| Compound | System | Theory | Remark | net atomic charge on the attacked P (Bader) [e] | Bader charge on the O atom of the double bond [e] | Atoms-in-molecules (AIM) net charge of the molecule's attacking hydrogen [e] | Transferred-H Bader charge [e] |
|---|---|---|---|---|---|---|---|
| borophosphosilicate glass with a 3:2:14 molar ratio of boron to phosphorus to silicon (model composition Si$_{28}$B$_{6}$P$_{4}$O$_{75}$) | reaction P=O + H2 → P(H)-OH of one molecule with one P=O bond, at one 1.46 Å bond picked for a low transition state, with the attacked P bonded to O at 1.46, O at 1.55, O at 1.57 and O at 1.57 Å, and the double bond's O to 1 P, with the molecule beside it, before it reacts | r2SCAN+rVV10 | the glass is a bond-switching model | 3.77 | -1.49 | -0.01 | 0.02 |